[r2SCAN] TaN(001)/a-Al₂O₃/TaN(001) stack with 4.8 extra O atoms per nm², added Ta atom (bonded to 6 O at 1.86 to 2.35 Å and 1 N at 2.17 Å; 2.4 Å into the amorphous Al2O3 from the electrode's outer plane) at Ta on Al's site (2.4 Å into the amorphous Al2O3 from the electrode's outer plane) in a stack (remark: one small model of the interface; the stack has a lower, rebuilt form): Ta Bader charge (ground state) = 2.92 e, on-site electron population difference, core-hole state minus ground state, in bands within ~1 eV of E_F = 0.73
[r2SCAN] hexagonal TaN in P6̄2m, no. 189, ε form: net Bader charge of Ta on the site with 3 N nearest neighbors = 1.28 e, net Bader charge of Ta on the site with 6 N nearest neighbors = 1.89 e, net Bader charge of N on the site with 5 Ta nearest neighbors = -1.69 e
[r2SCAN] cubic HfC in Fm3̄m, no. 225, vacancy-mediated Ta diffusion, on the Hf sublattice, in a pair with one Hf vacancy: net Bader charge of the Ta atom in the transition state = 1.89 e, μ(Ta) at the transition state = 0 Bohr magnetons, V_rel (saddle point) = 6.8 Å^3, minimum Ta-C distance at the transition state = 1.98 Å
[r2SCAN on r2SCAN+rVV10 geometries] pristine CoSi₂(111) terminated by a complete Si–Co–Si triple layer, Ta atom (bonded to 5 F, and to Co and Si of the surface) of intact adsorbed TaF5, adsorbed at an areal density of 0.91/nm² (remark: partly dissociated, with a bond stretched by over 18%): Ta Bader charge (ground state) = 2.57 e, final-state Bader charge of Ta, including the core-hole charge = 2.15 e, increase in the adsorbate's Bader electron population with the core hole (an overestimate of the charge transfer) = 1.20